1. Au4O3S3 (space group C2): LDA bulk modulus 82 GPa
2. WMoN2 (space group P3m1): PET-OMAD-S (machine-learned potential) bulk modulus 273 GPa